| Formula | System | Theory | Remark | Result |
|---|---|---|---|---|
| Ru(10-10) with 1.1 F per nm² on its terrace | etch step *RuO3 + *F → RuO3F(g) (the Ru is an adatom, and takes F from the terrace), 0.92 nm² cell | transition-state theory on RPBE//r2SCAN+rVV10 | not checked against measurements; its electronic state is in doubt; r2SCAN+rVV10's magnetism here may be an artefact; the products lie above the transition state | log10 of the rate constant of crossing the barrier in s⁻¹ (from the start of the path, 25 °C) 7.8; log10 of the rate constant of crossing the barrier in s⁻¹ (from the start of the path, 250 °C) 9.9; log10 of the rate constant of crossing the barrier in s⁻¹ (from the start of the path, 600 °C) 11.0 |
| otherwise clean GaP(110) surface | reaction In(CH3)2* → InCH3* + CH3* (decomposition of an adsorbed fragment; the group's CH3 moves to a surface Ga atom that is three or more bonds from its site, and its In atom bonds to a surface Ga atom that is three or more bonds from its site) at two bonded surface atoms (Ga-CH3 and P-In(CH3)2), in-plane supercell area 1.25 nm² | transition-state theory on ωB97M-V//r2SCAN+rVV10 | r2SCAN+rVV10 missed its lab check on barriers | log10 of the rate constant of crossing the barrier in s⁻¹ (400 °C) 7.3; log10 of the rate constant of crossing the barrier in s⁻¹ (550 °C) 8.1; log10 of the rate constant of crossing the barrier in s⁻¹ (700 °C) 8.7 |
| amorphous HfOF2 | ligand transfer F* + Al(CH3)3 → CH3* + AlF(CH3)2, which hands CH3 to a top Hf atom (originally bonded to 6 F), 1.39 nm² cell | transition-state theory on r2SCAN+rVV10 | this method missed its lab check on barriers; a higher saddle may lie on the way; one site of one small amorphous model; the barrier may be largely the molecule's release from another site; the products lie above the transition state | log10 of the rate constant of crossing the barrier in s⁻¹ (from the adsorbed state, 150 °C) 6.7; log10 of the rate constant of crossing the barrier in s⁻¹ (from the adsorbed state, 250 °C) 7.8; log10 of the rate constant of crossing the barrier in s⁻¹ (from the adsorbed state, 350 °C) 8.5 |
| hydroxylated α-Al2O3(0001), with 15.3 bridging OH per nm² | reaction O-H* + AlH3(NMe3) → O-AlH2(NMe3)* + H2 (first ligand exchange), 1.37 nm² cell | transition-state theory on HSE06-D3(BJ)//r2SCAN+rVV10 | r2SCAN+rVV10 missed its lab check on barriers; a higher saddle may lie on the way | log10 of the rate constant of crossing the barrier in s⁻¹ (from the adsorbed state, 100 °C) 3.4; log10 of the rate constant of crossing the barrier in s⁻¹ (from the adsorbed state, 200 °C) 5.4; log10 of the rate constant of crossing the barrier in s⁻¹ (from the adsorbed state, 300 °C) 6.6; log10 of the rate constant of crossing the barrier in s⁻¹ (from the adsorbed state, 400 °C) 7.6 |
| otherwise clean AlN(11-20) | reaction H2O(g) + H* → OH* + H2(g) (exchange with a surface group; the molecule's H atom bonds to the surface group's H atom, and the rest of the molecule stays on the surface) at a surface Al atom, A_cell = 1.07 nm² | transition-state theory on RPBE//r2SCAN+rVV10 | not checked against measurements; a lower path may exist; the saddle may be that of another motion | log10 of the rate constant of crossing the barrier in s⁻¹ (from the adsorbed state, 1100 °C) 12.0 |
| hydroxylated hexagonal La2O3(0001), with 10.0 OH per nm² | reaction O-H* + O-La(OH)2* → (O)2La(OH)* + H2O (condensation; following O-H* + LaCp3 → O-La(C5H5)2* + CpH and then O-La(C5H5)2* + H2O → O-La(C5H5)(OH)* + CpH and then O-La(C5H5)(OH)* + H2O → O-La(OH)2* + CpH; the grafted La is bonded to one O and two OH of the surface), 1.20 nm² cell | transition-state theory on rev-vdW-DF2//r2SCAN+rVV10 | not checked against measurements; the products lie above the transition state | log10 of the rate constant of crossing the barrier in s⁻¹ (100 °C) 4.7; log10 of the rate constant of crossing the barrier in s⁻¹ (200 °C) 6.1; log10 of the rate constant of crossing the barrier in s⁻¹ (300 °C) 6.9; log10 of the rate constant of crossing the barrier in s⁻¹ (400 °C) 7.6 |
| (0001)-oriented beta-Si3N4 with surface concentrations of 6.0 NH2/nm2 and 6.0 NH/nm2 | reaction N-H* + BMe3 → N-BMe2* + CH4 (first ligand exchange), A_cell = 1.50 nm² | transition-state theory on r2SCAN+rVV10 | this method missed its lab check on barriers | log10 of the rate constant of crossing the barrier in s⁻¹ (from the adsorbed state, 300 °C) 0.9; log10 of the rate constant of crossing the barrier in s⁻¹ (from the adsorbed state, 400 °C) 2.8 |
| α-cristobalite SiO2(101) with a single-silanol density of 4.9 nm⁻² | reaction O-AlCl(OH)* + H2O → O-Al(OH)2* + HCl (co-reactant's ligand exchange; following O-H* + AlCl3 → O-AlCl2* + HCl and then O-AlCl2* + H2O → O-AlCl(OH)* + HCl; the grafted Al is bonded to one O and one OH of the surface), A_cell = 1.63 nm² | transition-state theory on r2SCAN+rVV10 | this method missed its lab check on barriers; a higher saddle may lie on the way; the products lie above the transition state | log10 of the rate constant of crossing the barrier in s⁻¹ (from the adsorbed state, 400 °C) 5.3 |